First-principles data

Compound	System	Theory	Remark	Cl 2p3/2 binding energy (referenced to the vacuum level of the adsorbate-free surface, calibrated to one measured line) [eV]
hydroxylated α-Al2O3(1-102), with 4.1 terminal OH and 4.1 bridging OH per nm²	Cl atom (bonded to Al of the surface; accepting an H bond from O) of reacted HCl (split into Cl (on Al) and H (on O)), coverage 0.82 per nm²	HSE06 ΔSCF on r2SCAN+rVV10 geometries	its lab check passed, but had no case like this; other products may be lower	203.43
bare Si(100), with buckled dimers (p(2×2))	Cl atom (bonded to Mo) of intact adsorbed MoO2Cl2, coverage 0.85 per nm²	PBEsol ΔSCF on r2SCAN+rVV10 geometries	its lab check passed, but had no case like this; at best metastable, as a reacted form is lower; less sure, as electrons probably drifted into a level that the hole pulls down	203.90